compound; symmetry; case; functional; remark; result
monoclinic copper germanate (CuGeO₃); P2₁/c; (010) face, film thickness 10.1 Å; DFT-r2SCAN; doubtful: two programs disagree under PBEsol; surface energy 1.31 J m⁻²
hexagonal AuCu₃; P6₃/mmc; manganese at the copper position, on 1 of 18 sublattice sites; BEEF-vdW; doubtful: it includes the strain energy of another functional's geometry; energy of substitution 0.06 eV
monoclinic Sb₂AsS₂; C2/m; beryllium at the arsenic position, on 1 of 6 sublattice sites; rVV10; -; energy of substitution 1.62 eV
rhombohedral NbMo₇; R3̄m; neutral molybdenum vacancy (site 3 of 3), 32-atom cell, Mo-rich growth conditions; r²SCAN-L; doubtful: it includes the strain energy of another functional's geometry; formation energy 3.34 eV
monoclinic Sc₂W₂C₃; C2/m; (001) face, film thickness 10.3 Å; r²SCAN+SOC; -; near-Fermi-level density of states (DOS, window half-width ≈ 0.2 eV) 0.541 states/eV per atom
tetragonal TiTaNiAl₅; P4/mmm; -; SOGGA; -; "near-Fermi-level density of states (DOS, window half-width ≈ 0.4 eV) 0.746 states/eV per atom; spin polarisation of the electronic states near the Fermi level 2.36 %; largest local spin magnetic moment μ_spin 0.399 μB"
BaRhPtIn2; P4/nmm; -; SG4; -; near-Fermi-level density of states (DOS, window half-width ≈ 0.2 eV) 0.478 states/eV per atom
triclinic ordered In₀.₅Ga₀.₅P₀.₈₇₅As₀.₁₂₅; P1; neutral indium vacancy (site 1 of 4), 32-atom supercell, referenced to the pure elements; DFT-r2SCAN; doubtful: it includes the strain energy of another functional's geometry; formation energy 4.04 eV
monoclinic Nb₂RhS₆; C2/m; sheet, thickness 1 layer; HSE06+D3(BJ); doubtful: it includes the strain energy of another functional's geometry; ΔEf -0.89 eV/atom
orthorhombic Cd₂HgTe₃; Pmn2₁; (010) face, film thickness 13.8 Å; DFT-HSE06; -; "average nearest-neighbor distance 2.800 Å; extent of the slab's atomic coordinates along the surface normal 12.01 Å; smallest interatomic separation 2.774 Å"
trigonal ZrTa₂SiC₄; P3m1; (112̄0) face, film thickness 6.7 Å; DFT-PBEsol; -; electron affinity χ 3.68 eV
monoclinic potassium tetrafluoromanganate(III) (KMnF₄); P2₁/c; (010) face, film thickness 11.5 Å; DFT-r2SCAN; -; largest local spin magnetic moment μ_spin 3.418 μB